Computed values

formula	space group	case	functional	remark	result
ZnBaOTe	P6_3mc, hexagonal	-	r²SCAN and r²SCAN+rVV10	signs depend on the cell's orientation	clamped-ion electro-optic coefficient r33 1.11 pm/V; clamped-ion electro-optic coefficient r51 -0.09 pm/V; clamped-ion electro-optic coefficient r13 -0.07 pm/V
GaMgSm	P-62m, hexagonal	n-type conduction	HSE06	-	absolute Seebeck coefficient S(T = 300 K) at doping level N = 1e+18 cm⁻³ -18 μV/K; absolute Seebeck coefficient S(T = 300 K) at doping level N = 1e+19 cm⁻³ -18 μV/K; absolute Seebeck coefficient S(T = 300 K) at doping level N = 1e+20 cm⁻³ -19 μV/K; absolute Seebeck coefficient S(T = 300 K) at doping level N = 1e+21 cm⁻³ -23 μV/K
Cr2MoSi6	C222, orthorhombic	-	r²SCAN	signs depend on the cell's orientation	piezoelectric tensor component e14 -0.61 C m⁻²; piezoelectric tensor component e25 0.11 C m⁻²; piezoelectric tensor component e36 -0.16 C m⁻²
lanthanum orthovanadate	I4_1/a, tetragonal	-	r²SCAN	-	static dielectric constant 18
AlMg2AgSe4	I-42m, tetragonal	-	r²SCAN+rVV10	-	square root of the c-axis mean-square displacement (MSD) of Se at 298 K 0.121 angstrom; Se RMS displacement ⊥ c at 298 K 0.116 angstrom
PbCdK2	Cmcm, orthorhombic	n-type conduction	r²SCAN with spin–orbit coupling	The undoped crystal's own electrons and holes change the coefficient by 10 μV/K or more up to 10¹⁸ per cm³ at 300 K, up to 10¹⁹ at 600 K and up to 10²⁰ at 900 K, and the second set's often at heavier doping and lower temperature too. Those values hang on the gap, and on giving electrons and holes the same relaxation time. r2SCAN usually makes a gap too narrow. HSE06 gives these bands a gap of 0.36 eV	absolute Seebeck coefficient S(T = 900 K) at doping level N = 1e+18 cm⁻³ -97 μV/K; absolute Seebeck coefficient S(T = 900 K) at doping level N = 1e+19 cm⁻³ -109 μV/K; absolute Seebeck coefficient S(T = 900 K) at doping level N = 1e+20 cm⁻³ -174 μV/K; absolute Seebeck coefficient S(T = 900 K) at doping level N = 1e+21 cm⁻³ -90 μV/K
ytterbium dibromide	Pbca, orthorhombic	-	r²SCAN+rVV10 and r²SCAN	-	frequency of the most intense IR-active phonon 109 cm^-1; integrated molar absorption coefficient of the strongest IR band 48.8 km/mol; total IR intensity 217 km/mol; wavenumber of the highest-lying longitudinal polar phonon 169 cm^-1
orthorhombic Pr2SiO4Te	-	at T = 300 K	r²SCAN	-	a-axis lattice thermal conductivity of a single 100 nm grain 2.3 W/m-K; b-axis lattice thermal conductivity of a single 100 nm grain 2.4 W/m-K; c-axis lattice thermal conductivity of a single 100 nm grain 1.8 W/m-K
CdGe2O5	P-1	at 600 K	r²SCAN	-	50% quantile of the κL-weighted phonon frequency distribution 65 cm^-1; 90% quantile of the κL-weighted phonon frequency distribution 350 cm^-1
NbCu3Se2S2	Cmm2, orthorhombic	-	r²SCAN with spin–orbit coupling	-	carrier concentration n = p in the undoped material at 900 K 1.3e+16 cm^-3
calcium ethanedioate	Pmna, orthorhombic	n-type conduction	HSE06 with spin–orbit coupling	-	peak relaxation-time-normalized power factor at room temperature 12 ×10¹⁰ W/(m K² s); peak relaxation-time-normalized power factor at 600 K 15 ×10¹⁰ W/(m K² s); peak relaxation-time-normalized power factor at 900 K 14 ×10¹⁰ W/(m K² s)
In2MgSe2S2	R-3m, rhombohedral	-	r²SCAN with spin–orbit coupling	-	carrier concentration n = p in the undoped material at 900 K 3.4e+15 cm^-3